r2SCAN predicts that an O atom (bonded to 2 In and 3 Zn; to 1 In and 3 Zn without the defect; 2.98 Å from the defect) at an O vacancy (charge 0; the missing O was bonded to 4 Zn; nearest metals Zn at 1.5 Å, Zn at 1.6 Å, Zn at 1.7 Å, Zn at 2.9 Å and Zn at 3.2 Å) in amorphous In-Ga-Zn oxide (In:Ga:Zn = 5:1:6) (remark: such values missed their lab check; a learned potential made the glass) has a ¹⁷O C_Q of -2.78 MHz and an electric field gradient asymmetry parameter of 0.56.
r²SCAN with semicore states gives an O atom (bonded to 1 In and 4 Zn at 1.99 to 2.31 Å) in amorphous ternary oxide containing indium and zinc in a mole ratio of 1 to 3 (defect-free, melt-quenched sample 7) (remark: such values missed their lab check; a learned potential made the glass) a ¹⁷O C_Q of 1.97 MHz.
LAK on r²SCAN geometries gives an O atom (bonded to 2 In and 1 Ga at 1.81 to 2.17 Å) (the lower in coupling of 2 such) in amorphous ternary oxide containing indium and gallium in a mole ratio of 1 to 1 (defect-free, melt-quenched sample 7) (remark: such values missed their lab check; a learned potential made the glass) a ¹⁷O C_Q of 3.96 MHz.
r²SCAN with semicore states predicts that an O atom (bonded to 2 In and 2 Zn at 1.99 to 2.21 Å) in a-In–Ga–Zn–O with cation ratio In:Ga:Zn = 2:1:2 (defect-free, melt-quenched sample 5) (remark: such values missed their lab check; a learned potential made the glass) has a ¹⁷O C_Q of 2.33 MHz.
LAK on r²SCAN geometries predicts that an O atom (bonded to 3 In and 1 Zn; 3.25 Å from the defect) at an O vacancy holding one H (charge +1; as H on metal; the missing O was bonded to 3 In; nearest metals In at 2.0 Å, In at 2.3 Å, In at 3.4 Å, In at 3.6 Å and In at 3.8 Å) in amorphous ternary oxide containing indium and zinc in a mole ratio of 2 to 1 (remark: such values missed their lab check; a learned potential made the glass) has a ¹⁷O C_Q of 3.23 MHz.
LAK on r²SCAN geometries gives an O atom (neighbours Ga at 1.85 Å (which has 4 O), Ga at 1.92 Å (4 O), In at 2.11 Å (5 O); 2.26 Å from the defect) at an O vacancy (charge +2; the missing O was bonded to 1 In and 2 Ga; nearest metals Ga at 2.0 Å, Ga at 2.3 Å, In at 2.5 Å, Ga at 2.9 Å and Ga at 3.1 Å) in amorphous ternary oxide containing indium and gallium in a mole ratio of 1 to 2 (remark: such values missed their lab check; a learned potential made the glass) a ¹⁷O C_Q of 5.03 MHz and an electric field gradient asymmetry parameter of 0.56.
LAK on r²SCAN geometries predicts that an O atom (bonded to 1 In and 2 Ga at 1.82 to 2.12 Å) in a-In–Ga–Zn–O with cation ratio In:Ga:Zn = 2:3:1 (defect-free, melt-quenched sample 5) (remark: such values missed their lab check; a learned potential made the glass) has a ¹⁷O C_Q of 4.95 MHz.
LAK on r²SCAN geometries gives an O atom (bonded to 3 Ga at 1.86 to 1.89 Å) in amorphous ternary oxide containing indium and gallium in a mole ratio of 1 to 5 (defect-free, melt-quenched sample 5) (remark: such values missed their lab check; a learned potential made the glass) a ¹⁷O C_Q of 5.15 MHz.
LAK on r²SCAN geometries predicts that an O atom (bonded to 2 Ga and 1 Zn; 3.72 Å from the defect) at an O vacancy holding two H (charge +2; as one H on metal and a hydroxyl; the missing O was bonded to 3 Ga; nearest metals Ga at 1.8 Å, Ga at 2.0 Å, Ga at 2.2 Å, Ga at 3.1 Å and Zn at 3.6 Å) in amorphous ternary oxide containing gallium and zinc in a mole ratio of 5 to 1 (remark: such values missed their lab check; a learned potential made the glass) has a ¹⁷O C_Q of 5.44 MHz.
LAK on r²SCAN geometries predicts that an O atom (bonded to 1 Ga and 2 Zn at 1.81 to 2.05 Å) in amorphous Ga-Zn oxide (Ga:Zn = 1:1) (defect-free, quenched sample 3) (remark: such values missed their lab check; a learned potential made the glass) has a ¹⁷O C_Q of 3.39 MHz.
LAK on r²SCAN geometries predicts that an O atom (bonded to 3 Ga at 1.86 to 1.92 Å) in glassy Ga2O3 (defect-free, melt-quenched sample 5) (remark: such values missed their lab check; a learned potential made the glass) has a ¹⁷O C_Q of 5.20 MHz.
r2SCAN predicts that an O atom (bonded to 5 Zn; 3.61 Å from the defect) at interstitial H (charge +1; as a hydroxyl; nearest metals Zn at 2.4 Å, Zn at 2.5 Å, In at 2.7 Å, In at 2.7 Å and Zn at 3.0 Å) in amorphous ternary oxide containing indium and zinc in a mole ratio of 1 to 2 (remark: such values missed their lab check; a learned potential made the glass) has a ¹⁷O C_Q of 2.98 MHz and an electric field gradient asymmetry parameter of 0.57.
r²SCAN with semicore states predicts that an O atom (bonded to 2 Ga and 1 Zn at 1.83 to 1.95 Å) (the 3rd highest in coupling of 4 such) in amorphous ternary oxide containing gallium and zinc in a mole ratio of 2 to 1 (defect-free, melt-quenched sample 6) (remark: such values missed their lab check; a learned potential made the glass) has a ¹⁷O C_Q of 5.27 MHz.
HSE06 on r²SCAN geometries predicts that an O atom (bonded to 1 In, 2 Ga and 1 Zn; 3.29 Å from the defect) at an O vacancy (charge +2; the missing O was bonded to 2 In, 1 Ga and 1 Zn; nearest metals In at 2.3 Å, In at 2.5 Å, Ga at 2.5 Å, Zn at 2.5 Å and In at 3.3 Å) in a-In–Ga–Zn–O with cation ratio In:Ga:Zn = 1:2:1 (remark: such values missed their lab check; a learned potential made the glass) has a ¹⁷O C_Q of -2.81 MHz.
HSE06 on r²SCAN geometries predicts that an O atom (bonded to 1 Ga and 2 Zn; 2.90 Å from the defect) at two interstitial H from a split H2 (charge 0; as one H on metal and a hydroxyl; the metals nearest to either H are Zn at 1.6 Å, Ga at 2.4 Å, Zn at 2.5 Å, Ga at 2.6 Å and Zn at 2.7 Å) in underdense amorphous InGaZnO4 of density 5.53 g/cm³ (remark: such values missed their lab check; a learned potential made the glass) has a ¹⁷O C_Q of 3.79 MHz.
LAK on r²SCAN geometries predicts that an O atom (bonded to 3 Ga and 2 Zn at 1.90 to 2.48 Å) in a-In–Ga–Zn–O with cation ratio In:Ga:Zn = 1:4:1 (defect-free, melt-quenched sample 4) (remark: such values missed their lab check; a learned potential made the glass) has a ¹⁷O C_Q of 3.02 MHz.